Relaxed structures from a DFT study of Zr on Mg's site in MgO (Fm-3m)

They can include metastable forms, forms that only their symmetry keeps from distorting, and reference structures, such as a clean host or a free molecule. Many lattices were held, and may come from another functional. Learned potentials proposed many of the starting structures, and made any amorphous part.

A supercell with the defect (79 Mg, 80 O and 1 Zr atoms, net moment 2 μB), relaxed in HSE06:
160
Lattice="4.2038 8.4076 -8.4076 8.4076 8.4076 4.2038 8.4076 -8.4076 4.2038" pbc="T T T"
Mg 4.203 6.294 -6.274
O 6.307 6.304 -6.304
Mg 8.412 6.307 -6.302
Mg 6.314 8.408 -6.275
O 8.418 8.408 -6.293
Mg 8.412 10.509 -6.302
O 8.396 2.11 -4.206
Mg 10.472 2.14 -4.203
O 2.102 4.204 -4.204
Mg 4.203 4.199 -4.196
O 6.305 4.204 -4.202
Mg 8.399 4.21 -4.205
O 10.5 4.215 -4.205
O 4.202 6.288 -4.18
Mg 6.304 6.305 -4.196
O 8.407 6.305 -4.203
Mg 10.507 6.308 -4.204
O 6.32 8.407 -4.182
Mg 8.411 8.408 -4.198
O 10.512 8.408 -4.201
O 8.406 10.51 -4.204
Mg 10.507 10.507 -4.203
O 10.5 12.6 -4.205
Mg 12.611 12.583 -4.202
O 12.611 14.606 -4.195
Mg 6.306 0 -2.102
O 8.398 0 -2.094
Mg 10.502 0.001 -2.076
O 2.104 2.102 -2.101
Mg 4.208 2.1 -2.103
O 6.306 2.102 -2.102
Mg 8.403 2.1 -2.1
O 10.509 2.101 -2.102
Mg 12.61 2.106 -2.077
O 14.713 2.103 -2.101
O 4.204 4.198 -2.097
Mg 6.306 4.202 -2.102
O 8.409 4.199 -2.106
Mg 10.511 4.207 -2.099
O 12.611 4.212 -2.093
Mg 14.711 4.208 -2.099
O 6.306 6.302 -2.101
Mg 8.409 6.299 -2.107
O 10.512 6.305 -2.106
Mg 12.612 6.307 -2.1
O 14.712 6.307 -2.103
Mg 6.306 8.408 -2.102
O 8.413 8.408 -2.109
Mg 10.517 8.408 -2.106
O 12.616 8.407 -2.106
Mg 14.712 8.407 -2.108
Mg 8.408 10.517 -2.108
O 10.512 10.51 -2.106
Mg 12.612 10.507 -2.099
O 14.713 10.508 -2.103
Mg 10.51 12.607 -2.099
O 12.611 12.6 -2.09
Mg 14.712 12.607 -2.098
O 12.614 -0.009 -1.929
Mg 6.308 -2.105 0
O 8.406 -2.101 -0.002
Mg 10.508 -2.102 0.007
Zr 0 0 0
O 2.209 0 0.005
Mg 4.232 0 0.003
O 6.307 0 0.003
Mg 8.403 0 0.005
O 10.491 0 0.02
Mg 12.608 -0.002 0.048
Mg 2.14 2.14 0.001
O 4.216 2.11 0.003
Mg 6.309 2.105 0.001
O 8.406 2.102 -0.001
Mg 10.508 2.102 0.007
O 12.609 2.116 0.02
Mg 14.71 2.102 0.007
Mg 4.212 4.21 0.002
O 6.307 4.204 -0.001
Mg 8.409 4.201 -0.005
O 10.51 4.204 0
Mg 12.611 4.207 0.005
O 14.712 4.204 0.001
Mg 16.807 4.198 -0.002
Mg 6.309 6.306 -0.007
O 8.41 6.291 -0.021
Mg 10.51 6.306 -0.007
O 12.613 6.306 0.001
Mg 14.71 6.303 -0.001
O 16.803 6.298 -0.003
Mg 18.88 6.268 -0.001
Mg 8.41 8.409 -0.049
O 10.527 8.408 -0.021
Mg 12.616 8.408 -0.005
O 14.712 8.407 -0.003
Mg 16.787 8.408 -0.003
O 18.81 8.408 -0.005
Mg 10.511 10.509 -0.007
O 12.613 10.508 0.001
Mg 14.711 10.513 0
O 8.405 8.417 1.929
O 4.204 -4.204 2.102
Mg 6.307 -4.199 2.098
O 8.408 -4.192 2.09
Mg 10.508 -4.2 2.099
O 6.306 -2.101 2.103
Mg 8.407 -2.1 2.099
O 10.507 -2.102 2.106
Mg 12.611 -2.109 2.108
Mg 6.307 0 2.108
O 8.402 0 2.106
Mg 10.502 0 2.107
O 12.606 0 2.108
O 6.307 2.101 2.103
Mg 8.407 2.1 2.1
O 10.507 2.102 2.106
Mg 12.61 2.109 2.107
O 14.713 2.106 2.101
O 4.204 4.204 2.102
Mg 6.308 4.2 2.099
O 8.408 4.196 2.093
Mg 10.508 4.201 2.099
O 12.611 4.209 2.106
Mg 14.713 4.205 2.102
O 16.815 4.209 2.097
O 6.306 6.305 2.101
Mg 8.409 6.302 2.078
O 10.51 6.306 2.103
Mg 12.616 6.308 2.1
O 14.713 6.306 2.102
Mg 16.811 6.308 2.103
O 18.915 6.305 2.102
Mg 10.516 8.407 2.076
O 12.621 8.407 2.094
O 8.408 -6.198 4.195
Mg 8.408 -4.176 4.202
O 10.518 -4.193 4.205
O 8.407 -2.098 4.204
Mg 10.512 -2.099 4.203
O 12.613 -2.103 4.204
Mg 8.408 0 4.204
O 10.507 0 4.201
Mg 12.608 0 4.198
O 14.699 0 4.181
O 8.408 2.098 4.204
Mg 10.512 2.099 4.204
O 12.612 2.103 4.203
Mg 14.716 2.102 4.196
O 16.817 2.12 4.18
O 10.518 4.193 4.205
Mg 12.619 4.197 4.205
O 14.714 4.204 4.202
Mg 16.816 4.209 4.196
Mg 10.547 6.268 4.203
O 12.623 6.298 4.206
Mg 12.607 -2.101 6.301
O 12.601 0 6.293
Mg 14.706 -0.001 6.275
Mg 12.607 2.101 6.301
O 14.712 2.103 6.304
Mg 16.816 2.113 6.274
